| Formula | Space group | Method | Remark | Highest zone-center phonon frequency [cm⁻¹] |
|---|---|---|---|---|
| Ni2PdPt2Fe5 | Pmmm | DFT-PBEsol | without LO-TO splitting | 268 |
| Fe4Co3Pd | I41/amd | EAM (force field) | without LO-TO splitting | 308 |
| Ni2PtW | I-4m2 | DFT-PBEsol | without LO-TO splitting | 255 |
| CuLuO3 | Pnma | DFT-PBEsol | without LO-TO splitting | 645 |
| RuW8 | I4/mmm | DFT-PBEsol | without LO-TO splitting | 199 |
| Ti2Fe3Pt4 | C2/m | MACE-MPA-0 (machine-learned potential) | without LO-TO splitting | 223 |
| Mn5Nb4Zr | P4/mmm | MACE-MPA-0 (machine-learned potential) | without LO-TO splitting | 266 |
| KHBr2 | I4/mcm | PET-MAD-S 1.6 (machine-learned potential) | without LO-TO splitting | 804 |
| CuPd2Fe | I4/mmm | DFT-PBEsol | without LO-TO splitting | 239 |
| Sc5RuPd4 | P4/mmm | PET-OMat-S (machine-learned potential) | without LO-TO splitting | 298 |
| GaCrTaC | P-3m1 | PET-OMat-S (machine-learned potential) | without LO-TO splitting | 692 |
| Hg2CdMgTe4 | R3m | PET-OMat-S+D3(BJ) (machine-learned potential) | without LO-TO splitting | 261 |
| Ta2TiSi2 | P4/mbm | PET-OMat-S (machine-learned potential) | without LO-TO splitting | 476 |
| FeMnBaP2 | I-4m2 | DFT-PBEsol | without LO-TO splitting | 424 |
| V2TiHfO8 | Cmmm | MACE-MPA-0 (machine-learned potential) | without LO-TO splitting | 726 |
| TcAg2I6 | R-3 | rVV10 | without LO-TO splitting | 165 |